First-principles data

| Compound | Space group | System | Theory | Result |
|---|---|---|---|---|
| monoclinic ordered Al0.375In0.375Ga0.25P0.25As0.75 | Cm | - | r²SCAN | formation energy -0.49 eV atom⁻¹ |
| La4Pt6ZnHgSn8 | I-42m | - | r²SCAN | average DOS within approximately ±0.4 eV of the Fermi level 0.378 states/eV per atom |
| tetragonal LaSc2Ni | P4/mmm | manganese atom occupying a nickel lattice site, substitution level 1/8 | GGA-PBEsol | average DOS within approximately ±0.4 eV of the Fermi level 1.167 states/eV per atom |
| Cd4Hg2S5Te | C222 | neutral Te-on-S antisite (site 1 of 3), 24-atom cell, from the pure elements | GGA-PBEsol | ΔEf 0.58 eV |